DFT results

r2SCAN+U+rVV10 run on Sn₂MnRbI₈ in P-1 finished: main component V_zz of the EFG tensor at Rb = -2.28 ×10²¹ V/m², (V_xx − V_yy)/V_zz at the Rb site = 0.03, magnitude of the Rb quadrupole coupling constant = 7.35 MHz, position of the highest-frequency peak in the rubidium NQR spectrum = 3.67 MHz, main component V_zz of the EFG tensor at Mn = -2.92 ×10²¹ V/m², (V_xx − V_yy)/V_zz at the Mn site = 0.81
DFT-r2SCAN run on ZnMoO₄·H₂O in C2/c finished: main component V_zz of the EFG tensor at Zn = 6.59 ×10²¹ V/m², (V_xx − V_yy)/V_zz at the Zn site = 0.24, magnitude of the Zn quadrupole coupling constant = 19.4 MHz, position of the highest-frequency peak in the zinc NQR spectrum = 5.77 MHz, main component V_zz of the EFG tensor at Mo = -2.45 ×10²¹ V/m², (V_xx − V_yy)/V_zz at the Mo site = 0.94